First-principles data

We ran HSEsol on ordered NbCoSi0.5Ge0.5 (space group P-4m2) and found that its calculated E_g is 1.6 eV.